Simulation summary

[a learned potential, quasi-harmonic to first order, on a structure that the potential relaxed and DFT didn't] LaTi4S8 (#166): thermal expansion along c at 300 K by a learned potential = 5.7 10⁻⁶/K
[a learned potential, quasi-harmonic to first order, on a structure that the potential relaxed and DFT didn't] TiNb2C2 (#166): thermal expansion along c at 300 K by a learned potential = 5.4 10⁻⁶/K
[a learned potential, quasi-harmonic to first order, on a structure that the potential relaxed and DFT didn't] half-Heusler LiZnAs: thermal expansion along c at 300 K by a learned potential = 15.7 10⁻⁶/K
[a learned potential, quasi-harmonic to first order, on a structure that the potential relaxed and DFT didn't] HfZr4C4 (#87): thermal expansion along c at 300 K by a learned potential = 5.2 10⁻⁶/K